First-principles data

Formula & Case & Method & Remark & Arrhenius activation energy of the reaction from the adsorbed state (250 °C) [eV] & Log10 of the rate constant of the reaction from the adsorbed state in s⁻¹ (250 °C) & Log10 of the reverse rate constant in s⁻¹ (250 °C) & Log10 of the reaction probability per collision (250 °C) \\
\hline
SiOCH, modeled as methylated amorphous SiO₂ with 2.8 Si-CH₃ and 1.4 OH per nm² & reaction O-H* + SiH(NMe2)3 → O-SiH(NMe2)2* + HNMe2 (SiH(NMe2)3 = tris(dimethylamino)silane), surface cell area 1.45 nm², p = 10 Pa & transition-state theory on ωB97M-V//r2SCAN+rVV10 & r2SCAN+rVV10 missed its lab check on sticking probabilities; a higher saddle may lie on the way; one patch of a glass that a learned potential made; the slab may have a lower form & 0.53 & 6.2 & 10.1 & -4.9 \\